Mg8Pd2Sn3 (Cmmm), (100) surface, 13.0 Å film by OFR2 (remark: doubtful) -> density of states within about 0.2 eV of the Fermi level 0.345 states/eV per atom
(112̄0)-oriented trigonal BaMgZn₂Ga₂ surface (#164), 6.6 Å thin film by HSE12s (remark: doubtful: it includes the strain energy of another functional's geometry) -> surface energy 0.71 J/m2